When rhombohedral LiMgP (space group R$\bar{3}$m) is calculated with PET-OMAD-S (machine-learned potential), the volume per atom is 17.9 Å³/atom.